DFT results

compound	space group	system	method	remark	result
HfZrO4	Pc	vacancy of O, polar orthorhombic phase, Hf and Zr in alternate (001) planes, charge +2, on the O site with 2 Hf at 2.04 to 2.14 Å and 1 Zr at 2.17 Å	DFT-r2SCAN	such values missed their lab check	initial-state ΔE_B(O 1s) w.r.t. perfect crystal (one atom at r = 2.8 Å from defect center, higher-valued of 2 site types at this r) 0.34 eV; initial-state E_B(defective) − E_B(pristine) for O 1s, averaged over 2 atoms 3.0 Å from the defect center 0.28 eV; initial-state O 1s core-level binding energy shift relative to the pristine crystal for an atom 3.1 Å from the defect center 0.28 eV; initial-state O 1s core-level binding energy shift relative to the pristine crystal for an atom 3.4 Å from the defect center 0.29 eV; mean O 1s BE shift vs. defect-free bulk in the initial-state approximation (2 atoms 4.3 Å from the defect centre, lower-valued of 2 groups at this distance) 0.50 eV; initial-state ΔE_B(O 1s) w.r.t. perfect crystal (one atom at r = 4.3 Å from defect center, higher-valued of 2 site types at this r) 0.64 eV
4H-SiC	P63mc	Sc on Si's site next to interstitial H, 4H polytype, charge 0, Cs symmetry, local vibrational mode: the highest of 4, mainly a stretch of C-H	HSE06 at r2SCAN's lattice	-	harm. freq. 3122 1/cm
amorphous In-Ga-Zn-O (In:Ga:Zn = 2:3:1)	-	Ga atom (bonded to 5 O; to 4 O without the defect; 3.88 Å from the defect) at an O vacancy holding one H (charge -1; as H on metal; the missing O was bonded to 1 In, 2 Ga and 1 Zn; nearest metals Zn at 1.5 Å, Ga at 1.8 Å, Ga at 2.1 Å, Zn at 2.6 Å and In at 3.6 Å)	DFT-r2SCAN	not checked against measurements; a learned potential made the glass; metals trap two of the electrons, and in HSE06 such forms are almost never as stable as charge +1; without the cell's charged background, about 0.2 eV higher per unit of positive charge; with the core hole its sign may differ	initial-state contribution to the Ga 1s binding energy shift from the average over Ga atoms in the defect-free film -0.09 eV; defect-induced initial-state shift in the Ga 1s binding energy of the same atom -0.08 eV
alpha-quartz SiO2	P3221	Pt incorporated on the Si sublattice (PtSi), in its lowest form at each charge	DFT-HSE06	a doubtful state; the supercell may bias an open shell's anisotropy; depends on the cell's size; not checked against measurements	min eig(P_ij), elastic dipole tensor, q = -1, E_F − E_VBM = 0 (positive for expansion) -3.1 eV; middle of the three eigenvalues of the elastic dipole P, charge state q = -1, Fermi level pinned at the VBM, P > 0 for expansion 8.0 eV; P_1 in the -1 charge state for E_F = E_v (elastic dipole principal values ordered P_1 ≥ P_2 ≥ P_3, positive for dilatation of the crystal) 18.4 eV
the gas-phase dissociative ionization e⁻ + WOBr → WBr + O⁺ + 2 e⁻	-	-	B2GP-PLYP-D3(BJ)//ωB97X-D3(BJ)	not checked against measurements	thermodynamic energy threshold E_thr at 0 K 21.40 eV
amorphous InGaZnO4 of low density (5.53 g/cm³)	-	Ga atom (neighbours O at 1.91, 1.92, 1.95, 1.97 and 1.99 Å; nearest metal In at 3.09 Å), defect-free, quenched sample 2	LAK ΔSCF on r2SCAN geometries	not checked against measurements; a learned potential made the glass	Ga 2p XPS binding energy shift vs. the mean over Ga atoms in the defect-free film 0.06 eV
GaN (gallium nitride)	-	Co interstitial (Co_{i}), charge +2, spin 3/2, about C3v symmetry, nucleus: Ga with 4 N at 1.90 to 2.02 Å and 1 Co at 2.58 Å, 2.58 Å from the atom with the most spin, mean of 3 alike	DFT-HSE06	-	spin density integrated over the atom's Voronoi cell -0.002 electrons; s-projected spin magnetization within the atom's PAW sphere -0.001 electrons; p-projected spin magnetization within the atom's PAW sphere -0.001 electrons; d-projected spin magnetization within the atom's PAW sphere 0.002 electrons
an isolated pair of neutral O and Cl atoms	-	lowest electronic state found, spin-unrestricted	scalar-relativistic r2SCAN	-	⟨S²⟩ value at R = 0.8 Å 0.76; ⟨S²⟩ value at R = 0.9 Å 0.76; ⟨S²⟩ value at R = 1 Å 0.76; ⟨S²⟩ value at R = 1.1 Å 0.76; ⟨S²⟩ value at R = 1.2 Å 0.76; ⟨S²⟩ value at R = 1.3 Å 0.76
Ni-Al compound Ni3Al	Pm-3m	interstitial H (H_{i}) diffusion, no tunneling, under 1 bar of H2, as if the solution stayed dilute and no compound formed	RPBE + harmonic transition-state theory on rescaled r2SCAN geometries and vibrations	not checked against measurements; run without spin, though r2SCAN would give the crystal moments	log10 permeability in atoms/(m·s) at 800 °C 16.0
gas-phase EI fragmentation Ga(OAc)3 + e⁻ → [OAc]⁺ (rearrangement ion) + Ga(OAc)2 + 2e⁻	-	-	B2GP-PLYP-D3(BJ)//ωB97X-D3(BJ)	not checked against measurements	thermodynamic energy threshold E_thr at 0 K 12.26 eV
MgF2(110)	-	reaction Mg* + F* + Ga(NMe2)3(g) → Mg(NMe2)* + GaF(NMe2)2(g) at a top Mg atom (originally bonded to 5 F), 1.58 nm² cell	r2SCAN+rVV10	not checked against measurements	ΔE_rxn for the ligand-uptake step 1.76 eV
theta-Al2O3	-	Na interstitial (Na_{i}), in the lowest form on its migration path	DFT-r2SCAN	a rival form or path lies close; not checked against measurements	min eig(P_ij), elastic dipole tensor, q = +1, E_F − E_VBM = 0 (positive for expansion) 3.3 eV; middle of the three eigenvalues of the elastic dipole P, charge state q = +1, Fermi level pinned at the VBM, P > 0 for expansion 16.3 eV; P_1 in the +1 charge state for E_F = E_v (elastic dipole principal values ordered P_1 ≥ P_2 ≥ P_3, positive for dilatation of the crystal) 21.5 eV
adsorbate-free Mo (110) facet	-	N atom (bonded to 2 C and Si, and to Mo of the surface; one of 2 alike) of intact adsorbed SiMe2(NMe2)2, coverage 0.89 per nm²	r2SCAN on r2SCAN+rVV10 geometries	at best metastable, as a reacted form is lower	ground-state QTAIM charge of N -1.49 e; atoms-in-molecules (AIM) charge on N with the core vacancy present and its charge counted -1.32 e; change in adsorbate Bader electron population from the ground state to the core-hole state (overestimates electron transfer) 0.45; range of initial-state N 1s core-level shifts among like atoms (max − min) 0.08 eV
monoclinic ZrO2	-	Cu incorporated on the Zr sublattice (CuZr), charge +2, spin 3/2, about C1 symmetry, nucleus: O with 3 Zr at 2.09 to 2.16 Å, 3.93 Å from the atom with the most spin	DD-PBE0 on HSE06 geometries	a lower, rearranged state exists; the ground state is unsure; the sign means little, as η is near 1	e²qQ/h for ¹⁷O -1.26 MHz
amorphous In-Ga-Zn-O (In:Ga:Zn = 1:3:6)	-	Zn atom (bonded to 3 O; to 4 O without the defect; 1.66 Å from the defect) at an O vacancy (charge 0; the missing O was bonded to 4 Zn; nearest metals Zn at 1.6 Å, Zn at 1.7 Å, Zn at 1.8 Å, Zn at 1.9 Å and Zn at 2.7 Å)	HSE06 on r2SCAN geometries	such values missed their lab check; a learned potential made the glass	⁶⁷Zn quadrupolar coupling constant C_Q -20.2 MHz
GaAs (F-43m) with Ge replacing 3.7% of the As atoms (8.1×10²⁰ cm⁻³)	-	periodic array of neutral dopants, at the undoped r2SCAN lattice, no spin-orbit coupling	TASK on r2SCAN geometries	not checked against measurements	rigid-band Fermi energy measured downward from the valence band edge of the dopant-free host at matched hole density 0.263 eV; DOS(E_F) of the pristine host under equivalent rigid-band hole doping 4.9e+21 per eV per cm³
InP (indium phosphide)	-	C incorporated on the P sublattice (CP), in the growth that favours it most, with chemical potentials relative to the elements of 0 eV for C and -0.71 eV for P	r2SCAN+rVV10 with HSE06 band edges	not checked against measurements	formation energy E_f of the defect with charge -1 for a Fermi level at the top of the valence band 3.12 eV; E_form (E_F at midgap) 2.41 eV
O vacancy with added H near the interface of nitrided SiO2 on the polar faces of 4H-SiC	-	0.9 Å into the amorphous SiO2 from interface 1, the Si face, (0001), of 4H-SiC against nitrided SiO2	DFT-HSE06	one site in one model; the passivant doesn't stay bonded at the defect; the defect moves or rebonds away from this site; this method missed its lab check	A_iso(29Si) of the atom with the highest spin population, q = +2 -446.6 MHz
Ir	Fm-3m	magnesium replacing iridium at the intrinsic stacking fault on the (111) plane	PBEsol on r2SCAN geometries	not checked against measurements	ΔE_seg (site adjacent to the fault plane, nearest position, negative = segregation favored) -0.354 eV
gas-phase reaction WOCl4(PH3) → WOCl4 + PH3	-	-	a collision-limit estimate on PBE0-D3(BJ)	not checked against measurements	log10 k_∞ (s⁻¹), upper bound, 200 °C 12.5
gas-phase reaction SiBr3 → SiBr2 + Br	-	-	ωB97M-V//PBE0-D3(BJ)	-	BDE at 298 K 193.1 kJ mol⁻¹; Gibbs free energy of reaction at 298 K and 1 bar 155 kJ mol⁻¹; Gibbs free energy of reaction at 500 K and 1 bar 129 kJ mol⁻¹; Gibbs free energy of reaction at 700 K and 1 bar 103 kJ mol⁻¹
gas-phase dissociative electron attachment e⁻ + c-C5F8 → C5F7⁻ (SMILES F[C]1C(F)=C(F)C(F)(F)C1(F)F) + F	-	parent molecule: octafluorocyclopentene	r2SCAN-D4//ωB97X-D3(BJ)	not checked against measurements	thermodynamic energy threshold E_thr at 0 K 2.15 eV
HfO2/SiO2 on Si0.75Ge0.25(001) strained to Si	-	Si atom (bonded to 3 Si at 2.36 to 2.38 Å and 1 Ge at 2.43 Å; 5.6 Å from the defect's centre; 1.8 Å into the Si0.75Ge0.25 from the Si0.75Ge0.25/SiO2 interface at the channel's upper face) at interstitial H (charge -1; 1.4 Å into the amorphous SiO2 from the Si0.75Ge0.25/SiO2 interface at the channel's upper face) in a stack	PBEsol ΔSCF on HSE06 geometries	atoms' shifts narrowly missed their lab check; one small model of the interface; the alloy is an ordered stand-in; the frozen core made Si's shifts 12% too large in test molecules	defect-induced shift in the Si 2p binding energy of the same atom -0.23 eV; Si 2p chemical shift due to initial-state effects, relative to the same atom in the defect-free system -0.23 eV; Si 2p ΔBE, final-state part (with defect minus without, same atom) 0.00 eV
monoclinic Ga2O3	-	B incorporated on the Ga sublattice (BGa), tetrahedral Ga site, neutral, B relaxed off the site, averaged over directions	r2SCAN + T-matrix and Boltzmann transport	this method missed its lab check	defect concentration for a 10% reduction in lattice thermal conductivity at 300 K 6.5e+19 cm⁻³